First-principles data

Compound	Case	Theory	Remark	Common logarithm of the reaction frequency per free site in s⁻¹ at 25 °C, gas supplied at 1 Torr	Common logarithm of the reaction frequency per free site in s⁻¹ at 250 °C, gas supplied at 1 Torr	Common logarithm of the reaction frequency per free site in s⁻¹ at 600 °C, gas supplied at 1 Torr	log10 of the rate coefficient in s⁻¹ for crossing the activation barrier from the adsorbed state, 25 °C	log10 of the rate coefficient in s⁻¹ for crossing the activation barrier from the adsorbed state, 250 °C
mono-F-terminated Ge(111), one F per top-layer Ge	etch step Cl2(g) → Cl (on its neighbour Ge) + Cl (on the site's own Ge), with the surface's Ge-Ge (the named bond) parted (the first reaction of Cl2 near the Ge-Ge back bond of (*Ge)2GeF2; once the site has reacted with 1 F2), 1.25 nm² cell	transition-state theory on HSE06-D3(BJ)//r2SCAN+rVV10 with a ωB97M-V cluster correction	r2SCAN+rVV10 missed its lab check on barriers; an adsorbed atom starts beneath the surface; another bond may react more easily	-20.4	-10.6	-5.2	-13.5	-2.5